{"formula": "trigonal Al9CuMoW", "sg": "#149", "case": "neutral vacant aluminum site (site 1 of 4), pure-element reservoirs, 36-atom supercell", "xc": "HSE06 hybrid DFT", "remark": "doubtful: it includes the strain energy of another functional's geometry", "formation energy [eV]": 2.03}
{"formula": "hexagonal Zr5HfN6", "sg": "#187", "case": "neutral vacant nitrogen site (site 1 of 3), pure-element reservoirs, 48-atom supercell", "xc": "PET-MAD-S 1.6 (machine-learned potential)", "formation energy [eV]": 3.73}
{"formula": "trigonal Al2Ti6N", "sg": "#164", "case": "neutral antisite titanium on the aluminum sublattice, pure-element reservoirs, 27-atom supercell", "xc": "r2SCAN+rVV10", "formation energy [eV]": 1.46}
{"formula": "hexagonal Rh6SrSbAs3", "sg": "#187", "case": "neutral interstitial strontium, pure-element reservoirs, 33-atom supercell", "xc": "SevenNet-l3i5 (machine-learned potential)", "formation energy [eV]": 4.64}